Within TASK, an O-vacancy defect near the Hf0.5Zr0.5O2(100) (orthorhombic)/SiO2 (amorphous) interface (0.3 Å into the orthorhombic Hf0.5Zr0.5O2 from interface 2, at a site bonded to 1 Hf + 1 Si + 1 Zr) (remark: one site in one model; the same calculation in HSE06 missed its lab check) is found to have an effective electron correlation energy, U_eff, of the defect in charge state -1 of 0.11 eV.
oxygen interstitial in a-Ga2O3 (at a site where it rests at charge 0 as a peroxide ion, with O bonded to Ga at 1.93 Å, Ga at 1.96 Å, and O bonded to Ga at 2.03 Å, Ga at 2.12 Å) was studied in DD-PBE0 (remark: a learned potential made the glass; not checked against measurements, and a related check on crystals missed; a single hole may be bound too weakly; one site in one model; a lower form of another sort isn't counted), where its effective electron–electron correlation energy U equals -1.12 eV.
substitutional N at the O site in a-InGaZnO with In:Ga:Zn = 2:2:1 (at an O site originally bonded to In at 2.10 Å, In at 2.11 Å, In at 2.16 Å, In at 2.65 Å) was studied in DFT-r2SCAN (remark: a learned potential made the glass; not checked against measurements, and a related check on crystals missed; a single hole may be bound too weakly; one site in one model), where its effective electron–electron correlation energy U equals -0.13 eV.
Within DFT-HSE06, an As vacancy near the Al2O3/cation-terminated In0.5Ga0.5As(001) interface (4.8 Å into the In0.5Ga0.5As from interface 2, the lower cation-terminated (001) face of In0.5Ga0.5As against Al2O3, at a site bonded to 2 Ga + 2 In) (remark: one site in one model; the defect moves or rebonds away from this site; includes a wider rearrangement of the stack; not converged with the cell's size; this method missed its lab check) is found to have an effective electron correlation energy, U_eff, of the defect in charge state -2 of -0.18 eV.
O interstitial in amorphous In-Ga-Zn-O (In:Ga:Zn = 3:2:1) (at a site where it rests at charge 0 as a peroxide ion, with O bonded to Ga at 1.91 Å, In at 2.16 Å, and O bonded to Zn at 1.98 Å, Ga at 2.01 Å) was studied in DD-PBE0 (remark: a learned potential made the glass; not checked against measurements, and a related check on crystals missed; a single hole may be bound too weakly; one site in one model), where its effective electron–electron correlation energy U equals -1.08 eV.
Within HISS, O vacancy close to the Si(001)/Al2O3 interface (5.4 Å into the amorphous Al2O3 from interface 1, the upper (001) face of Si against Al2O3, at a site bonded to 4 Al) (remark: one site in one model; not converged with the cell's size; a lower structure may be missing; the same calculation in HSE06 missed its lab check) is found to have an effective electron correlation energy, U_eff, of the defect in charge state +1 of -1.23 eV.
Within HISS, a threefold-coordinated Ge with a dangling bond, bonded to two Ge and one Si, near the interface of SiO2 on strain-relaxed Si0.25Ge0.75(001) (0.5 Å into the Si0.25Ge0.75 from interface 2) (remark: one site in one model; the same calculation in HSE06 failed its lab check on Si and SiC) is found to have an effective electron correlation energy, U_eff, of the defect in charge state 0 of 0.74 eV.
one N atom replacing one O atom in a-InGaZnO4 at a reduced density of 5.53 g/cm³ (at an O site originally bonded to Zn at 1.84 Å, Zn at 1.87 Å, In at 2.11 Å) was studied in DD-PBE0 (remark: a learned potential made the glass; not checked against measurements, and a related check on crystals missed; a single hole may be bound too weakly; one site in one model; may include the glass's own relaxation), where its effective electron–electron correlation energy U equals 0.02 eV.
Within DFT-HSE06, near-interface V_N, Si3N4 on the polar faces of Al0.25Ga0.75N (3.7 Å into the amorphous Si3N4 from interface 2, the N face, (000-1), of Al0.25Ga0.75N against Si3N4, at a site bonded to 3 Si) (remark: one site in one model; includes a wider rearrangement of the stack; the carrier is trapped on other atoms nearby; not converged with the cell's size; this method missed its lab check) is found to have an effective electron correlation energy, U_eff, of the defect in charge state +1 of 1.11 eV and an effective electron correlation energy, U_eff, of the defect in charge state 0 of 0.41 eV.
N on O's site in amorphous Ga-Zn oxide (Ga:Zn = 2:1) (at an O site originally bonded to Ga at 1.81 Å, Ga at 1.88 Å, Zn at 1.99 Å) was studied in DFT-HSE06 (remark: a learned potential made the glass; not checked against measurements, and a related check on crystals missed; a single hole may be bound too weakly; one site in one model), where its effective electron–electron correlation energy U equals 0.67 eV.
Within HSE06 (relaxed in HSE06), a peroxide O-O dimer (self-trapped holes, defect charge +2) in amorphous In-Zn-O (2:1 In:Zn) (on atoms within a few Å of an O site at the top of the valence band, originally bonded to Zn at 1.89 Å, Zn at 1.90 Å, Zn at 1.94 Å, Zn at 2.02 Å) (remark: a learned potential made the glass; not checked against measurements, and a related check on crystals missed; one site in one model; includes a lasting rearrangement of the glass; a lower form of another sort isn't counted) is found to have an effective electron–electron correlation energy U of -1.05 eV.
a silicon dangling bond back-bonded to three silicon atoms near the interface of SiO2 with Si(001) (model #3) (0.9 Å into the Si from interface 2) was studied in HISS (remark: one site in one model; the same calculation in HSE06 failed its lab check), where its effective electron correlation energy, U_eff, of the defect in charge state 0 equals 1.30 eV.
Within DFT-HSE06, Ga on As's site near the interface of pseudomorphic Al0.25Ga0.75As on GaAs(001) (4.9 Å into the Al0.25Ga0.75As from interface 1, at a site bonded to 1 Al + 3 Ga) (remark: one site in one model; not converged with the cell's size; this method missed its lab check) is found to have an effective electron correlation energy, U_eff, of the defect in charge state +1 of 0.22 eV.
Within DFT-HSE06, amorphous indium zinc oxide (In:Zn = 5:1 in atomic ratio) with interstitial oxygen (at a site where it rests at charge 0 as a peroxide ion, with O bonded to In at 2.24 Å, In at 2.26 Å, In at 2.48 Å, and O bonded to Zn at 1.99 Å, In at 2.16 Å, In at 2.47 Å) (remark: a learned potential made the glass; not checked against measurements, and a related check on crystals missed; a single hole may be bound too weakly; one site in one model; a lower form of another sort isn't counted) is found to have an effective electron–electron correlation energy U of -1.12 eV.
Within DFT-HSE06, an O vacancy near the interface of amorphous HfO2 on amorphous Al2O3 (5.1 Å into the amorphous Al2O3 from interface 2, at a site bonded to 3 Al) (remark: one site in one model; not converged with the cell's size; a lower structure may be missing; this method missed its lab check) is found to have an effective electron correlation energy, U_eff, of the defect in charge state +1 of -0.33 eV.
Within DFT-HSE06, N on O's site in amorphous In2O3 (at an O site originally bonded to In at 2.06 Å, In at 2.08 Å, In at 2.19 Å, In at 2.24 Å) (remark: a learned potential made the glass; not checked against measurements, and a related check on crystals missed; a single hole may be bound too weakly; one site in one model) is found to have an effective electron–electron correlation energy U of -0.39 eV.
substitutional N at the O site in a-InGaZnO with In:Ga:Zn = 5:1:6 (at an O site originally bonded to Zn at 2.02 Å, Zn at 2.03 Å, In at 2.17 Å, In at 2.19 Å) was studied in HSE06 (relaxed in HSE06) (remark: a learned potential made the glass; not checked against measurements, and a related check on crystals missed; one site in one model), where its effective electron–electron correlation energy U equals 0.06 eV.
interstitial hydrogen close to the interface of m-HfO2(001) with amorphous SiO2 (1.5 Å into the amorphous SiO2 from interface 1, bonded to 1 O at charge +1, bonded to 1 Si at charge -1) was studied in TASK (remark: one site in one model; the H stays a proton, with its electrons on the stack's own atoms; the same calculation in HSE06 missed its lab check), where its effective electron correlation energy, U_eff, of the defect in charge state 0 equals -2.82 eV.
Within HSE06 (relaxed in HSE06), the O2 interstitial in amorphous In-Ga oxide with a cation ratio of In:Ga = 3:1 (at a site beside a void where it rests at charge 0 as a triplet O2 molecule, with O bonded to no metal, and O bonded to no metal) (remark: a learned potential made the glass; not checked against measurements, and a related check on crystals missed; one site in one model) is found to have an effective electron–electron correlation energy U of 0.49 eV.
Within DFT-HSE06, interstitial hydrogen near the Si4O5N2/Si(001) heterointerface (2.4 Å into the Si from interface 1, bonded to 2 Si at charge +1, bonded to 1 Si at charge -1) (remark: one site in one model; its depth differs with its charge; this method missed its lab check) is found to have an effective electron correlation energy, U_eff, of the defect in charge state 0 of -0.31 eV.
amorphous indium zinc oxide (In:Zn = 1:3 in atomic ratio) with interstitial oxygen (at a site where it rests at charge 0 as a peroxide ion, with O bonded to Zn at 1.98 Å, In at 2.13 Å, and O bonded to Zn at 1.95 Å, Zn at 2.16 Å, Zn at 2.19 Å) was studied in HISS (remark: a learned potential made the glass; not checked against measurements, and a related check on crystals missed; a single hole may be bound too weakly; one site in one model), where its effective electron–electron correlation energy U equals -0.40 eV.
Within HISS, O interstitial in amorphous In-Ga-Zn-O (In:Ga:Zn = 2:3:1) (at a site where it rests at charge 0 as a peroxide ion, with O bonded to Ga at 1.97 Å, In at 2.33 Å, In at 2.58 Å, and O bonded to In at 2.29 Å, In at 2.43 Å) (remark: a learned potential made the glass; not checked against measurements, and a related check on crystals missed; a single hole may be bound too weakly; one site in one model) is found to have an effective electron–electron correlation energy U of -0.19 eV.
substitutional N at the O site in a-InGaZnO with In:Ga:Zn = 1:2:1 (at an O site originally bonded to Ga at 1.95 Å, Ga at 1.98 Å, Zn at 2.03 Å, In at 2.16 Å) was studied in HISS (remark: a learned potential made the glass; not checked against measurements, and a related check on crystals missed; a single hole may be bound too weakly; one site in one model), where its effective electron–electron correlation energy U equals -1.03 eV.
substitutional N at the O site in a-InGaZnO with In:Ga:Zn = 5:1:3 (at an O site originally bonded to In at 2.07 Å, Zn at 2.15 Å, In at 2.23 Å, In at 2.34 Å) was studied in DD-PBE0 (remark: a learned potential made the glass; not checked against measurements, and a related check on crystals missed; a single hole may be bound too weakly; one site in one model; may include the glass's own relaxation), where its effective electron–electron correlation energy U equals 0.60 eV.
O interstitial in amorphous In-Ga-Zn-O (In:Ga:Zn = 2:1:3) (at a site where it rests at charge 0 as a peroxide ion, with O bonded to Ga at 1.91 Å, In at 2.38 Å, and O bonded to Zn at 2.01 Å, Zn at 2.02 Å, Zn at 2.15 Å) was studied in DFT-r2SCAN (remark: a learned potential made the glass; not checked against measurements, and a related check on crystals missed; a single hole may be bound too weakly; one site in one model; includes a lasting rearrangement of the glass), where its effective electron–electron correlation energy U equals -0.19 eV.
an interstitial O2 molecule in amorphous In-Ga-Zn oxide (In:Ga:Zn = 1:1:4) (at a site beside a void where it rests at charge 0 as a triplet O2 molecule, with O bonded to no metal, and O bonded to Zn at 2.38 Å) was studied in DFT-HSE06 (remark: a learned potential made the glass; not checked against measurements, and a related check on crystals missed; one site in one model), where its effective electron–electron correlation energy U equals 0.27 eV.
Within DFT-HSE06, a Si vacancy near the heterointerface of Si0.5Ge0.5 coherently grown on Si(001) (0.7 Å into the Si0.5Ge0.5 from interface 1, at a site bonded to 2 Ge + 2 Si) (remark: one site in one model; this method missed its lab check) is found to have an effective electron correlation energy, U_eff, of the defect in charge state -1 of 0.27 eV.
Within TASK, N vacancy close to the Si(001)/Si3N4 interface (0.2 Å into the amorphous Si3N4 from interface 2, at a site bonded to 3 Si) (remark: one site in one model; a nearby site is lower; a lower state of another sort isn't counted; the same calculation in HSE06 missed its lab check) is found to have an effective electron correlation energy, U_eff, of the defect in charge state +2 of -0.35 eV, an effective electron correlation energy, U_eff, of the defect in charge state +1 of 1.03 eV and an effective electron correlation energy, U_eff, of the defect in charge state 0 of 0.03 eV.
Ge dangling bond back-bonded to two Ge and one O near the GeO2/Ge(001) interface (0.8 Å into the Ge from interface 1) was studied in DFT-HSE06 (remark: one site in one model; this method failed its lab check on Si and SiC), where its effective electron correlation energy, U_eff, of the defect in charge state 0 equals 0.30 eV.
a Si dangling bond (backed by two N and one O) near the interface of SiO2 on Si3N4 (0.7 Å into the amorphous Si3N4 from interface 2) was studied in DFT-HSE06 (remark: one site in one model; its depth differs with its charge; this method missed its lab check), where its effective electron correlation energy, U_eff, of the defect in charge state 0 equals 0.33 eV.
Within DFT-HSE06, interstitial O2 in a-InGaZnO with In:Ga:Zn = 3:1:2 (at a site beside a void where it rests at charge 0 as a triplet O2 molecule, with O bonded to no metal, and O bonded to no metal) (remark: a learned potential made the glass; not checked against measurements, and a related check on crystals missed; one site in one model; includes a lasting rearrangement of the glass) is found to have an effective electron–electron correlation energy U of 0.96 eV.
Within HSE06 (relaxed in HSE06), amorphous gallium zinc oxide (Ga:Zn = 1:1 in atomic ratio) with interstitial oxygen (at a site where it rests at charge 0 as a peroxide ion, with O bonded to Ga at 1.98 Å, Zn at 2.15 Å, and O bonded to Ga at 1.92 Å, Zn at 1.98 Å, Zn at 2.15 Å) (remark: a learned potential made the glass; not checked against measurements, and a related check on crystals missed; one site in one model) is found to have an effective electron–electron correlation energy U of -0.70 eV.